MgLa2CoC in P4/mmm, at 8 GPa
functional: DFT-HSE06
density of states within about 0.2 eV of the Fermi level: 0.485 states/eV per atom

hexagonal Pd2Sn3 in P63/mmc
functional: DFT-PBEsol
density of states within about 0.2 eV of the Fermi level: 0.331 states/eV per atom
shear modulus (Hill average): 32.93 GPa
Young's modulus (Hill average): 89.27 GPa
elastic constant C11: 139.2 GPa
elastic constant C12: 94.14 GPa
elastic constant C13: 71.60 GPa

orthorhombic Si4CSn3 in Pmm2
functional: TM
density of states within about 0.2 eV of the Fermi level: 0.151 states/eV per atom

monoclinic Ag2ZnSnSeTe3 in Cm, on the lattice of Ag2ZnSnSTe3
functional: DFT-PBEsol
density of states within about 0.2 eV of the Fermi level: 0.093 states/eV per atom

cubic PaRu2In in Fm-3m
functional: DFT-r2SCAN
remark: doubtful: the average over energy may be far from the value at the Fermi level itself, and can even change the other way
density of states within about 0.2 eV of the Fermi level: 0.993 states/eV per atom
mean Fermi velocity: 1.231 10⁵ m/s

monoclinic Cs2CuTe2 in C2/m, on the lattice of Cs2PdTe2
functional: DFT-PBEsol
density of states within about 0.2 eV of the Fermi level: 0.417 states/eV per atom

HfNbLiCuSn4 in Pmm2
functional: optB86b-vdW
density of states within about 0.2 eV of the Fermi level: 0.265 states/eV per atom

tetragonal LaSi2 in I41/amd, on the lattice of CmSi2
functional: PBEsol+SOC
density of states within about 0.2 eV of the Fermi level: 0.526 states/eV per atom